Q: What does PBEsol+DMFT give for VFeCoGe (space group F4̄3m) (on the lattice of VFeCoSi)?
A: The largest paramagnetic-state d-shell local moment at long times is 0.631 μB, the maximum instantaneous local moment of a d shell is 1.780 μB and the quasiparticle mass enhancement factor m*/mb is 2.049.

Q: What does GGA-PBEsol give for EuGe2-type BaSi₂ (-0.8% uniaxial strain along [11-20])?
A: The average DOS within approximately ±0.2 eV of the Fermi level is 0.362 states/eV per atom, the ⟨vF⟩ is 5.928 10⁵ m/s, the Drude plasma energy ħω_p averaged over directions is 4.031 eV, the orientation-averaged ρλ product is 20.97 10⁻¹⁶ Ω m², the E_strained − E_unstrained is 0.482 meV/atom and the uniaxial normal stress (compression negative) is -0.771 GPa.

Q: What does r²SCAN+rVV10 give for ScLuTe₃ (space group Cmc2₁) (remark: doubtful)?
A: The average electron effective mass is 0.63 mₑ.

Q: What does mBEEF give for Ni₂CuMg₃ (space group P3̄m1)?
A: The average DOS within approximately ±0.2 eV of the Fermi level is 0.470 states/eV per atom.

Task: estimate the DD-PBE0 result for ordered CaS₀.₅Te₀.₅ (space group P4/mmm).
Answer: calculated direct gap Eg,dir 2.823 eV

Q: What does mTASK give for Sb2TlO4F (space group C2/m)?
A: The reciprocal of the direction-averaged inverse hole effective mass is 1.105 mₑ.

Task: estimate the MS-B86bl result for NbWMoC₃ (space group Amm2).
Answer: heat of formation -0.12 eV per atom

Q: What does GGA-PBEsol give for Ga₂BP₃ (space group I4̄m2)?
A: The reciprocal of the direction-averaged inverse hole effective mass is 0.235 mₑ, the Voigt–Reuss–Hill shear modulus is 68.20 GPa, the Hill-averaged Young's modulus is 168.3 GPa, the elastic constant C11 is 201.4 GPa and the elastic constant C12 is 37.34 GPa.

Task: estimate the r²SCAN result for Nb₂PtCu (space group I4/mmm).
Answer: basal-plane resistivity scaling figure of merit (ρ0λ) 6.843 10⁻¹⁶ Ω m² and c-axis resistivity scaling figure of merit (ρ0λ) 12.84 10⁻¹⁶ Ω m²

Task: estimate the r²SCAN result for CdZnHg₂STe₃ (space group Amm2) (-2.4% biaxial strain in the (001) plane).
Answer: distance from tellurium to the furthest atom in its first coordination sphere 2.837 Å and lattice strain perpendicular to the (001) planes 3.157 %

Task: estimate the optPBE-vdW result for MgPtPd2 (space group P4/mmm) (+2% biaxial strain in the (001) plane).
Answer: average DOS within approximately ±0.2 eV of the Fermi level 0.966 states/eV per atom, ⟨vF⟩ 3.607 10⁵ m/s, E_strained − E_unstrained 3.545 meV/atom and mean in-plane stress (negative in compression) 1.931 GPa

Task: estimate the r²SCAN result for KZnHgAlS4 (space group C2).
Answer: reciprocal of the direction-averaged inverse hole effective mass 1.639 mₑ and highest Γ-point phonon frequency of the simulation cell 462.7 cm-1

Task: estimate the HSE12 result for Zr₂SnPtSe₈ (space group P3m1).
Answer: calculated bandgap energy 0.72 eV

Q: What does DFT-LDA give for CaMg₃O₄ (space group Cmmm)?
A: The calculated direct gap Eg,dir is 4.367 eV.

Q: What does r²SCAN give for PrIrPt (space group Imma) (-1% uniaxial strain along [100]) (remark: doubtful: the cell isn't fully relaxed)?
A: The average DOS within approximately ±0.2 eV of the Fermi level is 0.880 states/eV per atom, the spin polarisation in the vicinity of the Fermi level is 35.88 %, the largest local spin magnetic moment μ_spin is 1.990 μB, the E_strained − E_unstrained is 3.949 meV/atom and the uniaxial normal stress (compression negative) is -3.850 GPa.

Task: estimate the MS1 result for BaTiWO₆ (space group P312) (remark: doubtful).
Answer: average electron effective mass 2.42 mₑ

Task: estimate the PET-MAD-S 1.6+D3(BJ) (machine-learned potential) result for ordered GaTe₀.₂₅S₀.₇₅ (space group P3m1) (-2.25% biaxial strain in the (0001) plane, other dimensions held) (remark: without LO-TO splitting).
Answer: top zone-centre optical mode 360 cm-1

Task: estimate the DFT-LDA result for VTaNbC₃ (space group C2).
Answer: average DOS within approximately ±0.4 eV of the Fermi level 0.464 states/eV per atom

Q: What does HSE give for Mg₂Hg₂Se₃Te (space group P3m1)?
A: The V/N is 29.6 A^3/atom.

Q: What does GGA-PBEsol give for MgZr2Ta (space group Cmmm)?
A: The heat of formation is 0.06 eV per atom.

Q: What does PET-OMAD-S+D3(BJ) (machine-learned potential) give for Cs₂TeBr₄I₂ (space group C2/m)?
A: The wavenumber of the lowest-lying optical phonon at the Brillouin zone centre (negative if imaginary) is 19.46 cm-1.

Q: What does rVV10 give for Tl₃Ga₃SeS₂Te₃ (space group P1) (at 2 GPa)?
A: The V/N is 26.7 A^3/atom.

Q: What does r²SCAN+SOC give for Li₂CsCl₃ (space group Immm)?
A: The V/N is 24.3 A^3/atom.

Task: estimate the GGA-PBEsol result for Al₂O₃ (space group P6₃/mmc).
Answer: heat of formation -3.05 eV per atom
In the lab, Al2O3 (corundum, R-3c) shows a formation enthalpy of -1675.7 kJ/mol (single crystal, 298.15 K, combustion calorimetry).

Task: estimate the r²SCAN result for W₂Nb (space group Cmmm) (on the lattice of W2Mo).
Answer: ρ(300 K) 3.6 μΩ-cm

Task: estimate the EAM (force field) result for MoSi2-type Au₂Al (-0.5% biaxial strain in the (001) plane).
Answer: wavenumber of the lowest-lying optical phonon at the Brillouin zone centre (negative if imaginary) 95.78 cm-1

Task: estimate the HSE result for PbSc2RuO6 (space group R3) (+1% biaxial strain in the (0001) plane).
Answer: largest local spin magnetic moment μ_spin 1.341 μB, E_strained − E_unstrained 2.173 meV/atom and mean in-plane stress (negative in compression) 2.741 GPa

Task: estimate the BEEF-vdW result for Sc2GeS4 (space group R-3m).
Answer: heat of formation -0.82 eV per atom

Task: estimate the MACE-MPA-0 (machine-learned potential) result for LaRh₂B₂O (space group I4/mmm).
Answer: V/N 12.7 A^3/atom

Q: What does HSE give for MgCdCu (space group P4/nmm) (on the lattice of MgAgCu)?
A: The calculated bandgap energy is 0.00 eV.

Q: What does PET-OMAD-S+D3(BJ) (machine-learned potential) give for GaF (space group Imma) (remark: without LO-TO splitting)?
A: The top zone-centre optical mode is 353 cm-1.

Q: What does GGA-PBEsol give for Sn7C (space group P-43m)?
A: The average DOS within approximately ±0.4 eV of the Fermi level is 0.381 states/eV per atom and the alloy formation energy referenced to the Fd3̄m phases of carbon and tin is 397.1 meV/atom.